DFT results

Task: estimate the GGA-PBEsol result for tetragonal zirconium oxide (-2.25% strain along [110], no Poisson relaxation).
Answer: mean nearest-neighbour distance 2.067 Å, shortest Zr–X distance (X in the first shell) 2.067 Å and distance from Zr to its farthest first-shell neighbor 2.067 Å

Q: What does GGA-PBEsol give for ZrNb3C4 (space group #166) (under biaxial strain of +2% in the (0001) plane, other dimensions fixed)?
A: The mean nearest-neighbour distance is 2.270 Å, the shortest Nb–X distance (X in the first shell) is 2.260 Å and the distance from Nb to its farthest first-shell neighbor is 2.264 Å.